DFT results

Li6NI3 (space group I4/m) by PBE → average electron effective mass 0.31 m_0
BePdF₆ (space group #148), -1.2% biaxial strain parallel to (0001) by revPBE (remark: doubtful) → average electron effective mass 3.46 m_0
ordered W₀.₅Mo₀.₅S₁.₇₅Se₀.₂₅ (space group #156), -2% biaxial strain parallel to (0001) by PBEsol → average electron effective mass 0.52 m_0
magnesite (MgCO₃) (space group #167) by PBEsol → average electron effective mass 1.14 m_0
RbLaS₂ (space group #166) by PBEsol → average electron effective mass 0.64 m_0
Pb₃Zr₂O₇ (space group #139) by PBE → average electron effective mass 0.41 m_0
Ta3VN4O4 (space group Cm), on the lattice of Ta3NbN4O4 by PBEsol (remark: doubtful) → average electron effective mass 2.02 m_0
ordered CdS₀.₅Se₀.₅ (space group #156), +0.8% biaxial strain parallel to (101̄0) by LDA (remark: doubtful: the gap is so narrow that the bands may be inverted) → average electron effective mass 0.05 m_0
PbSnO₂ (space group #99), uniaxial [001] strain of +1% by GLLB-SC → average electron effective mass 0.31 m_0
ordered Sc₀.₅In₀.₅N (space group #8), uniaxial [100] strain of -2.4% by PBE (remark: doubtful) → average electron effective mass 0.36 m_0
Mg₃Pb₅Se₂Te₆ (space group #8) by r2SCAN+rVV10 → average electron effective mass 0.86 m_0
KNaSbNbO₆ (space group #47) by PBE → average electron effective mass 0.29 m_0